alpha-Al2O3 (space group R-3c), vanadium (V, which isn't a vacancy) on Al's site by DFT-r2SCAN => Q_Bader(V), q = +2 2.39 e, Q_Bader(V), q = +1 2.21 e, Q_Bader(V), q = 0 1.92 e, Q_Bader(V), q = -1 1.46 e
cubic yttria (space group No. 206), vanadium substituting for yttrium, on the 24d site with 6 O neighbours at a mean 2.28 Å by DFT-r2SCAN (remark: this charge state isn't settled) => Q_Bader(V), q = +3 2.32 e
4H-silicon carbide, vanadium substituting for silicon, on the 2a site with 4 C neighbours at a mean 1.88 Å by DFT-r2SCAN => Q_Bader(V), q = +1 1.72 e, Q_Bader(V), q = 0 1.63 e, Q_Bader(V), q = -1 1.49 e
B-tantala, vanadium substituting for tantalum by DFT-r2SCAN => Q_Bader(V), q = 0 2.37 e, Q_Bader(V), q = -1 2.21 e, Q_Bader(V), q = -2 2.01 e, Q_Bader(V), q = -3 1.77 e
A-type lanthana, vanadium substituting for lanthanum by DFT-r2SCAN => Q_Bader(V), q = +2 2.25 e, Q_Bader(V), q = +1 2.07 e, Q_Bader(V), q = 0 1.82 e, Q_Bader(V), q = -1 1.42 e, Q_Bader(V), q = -2 1.04 e, Q_Bader(V), q = -4 0.60 e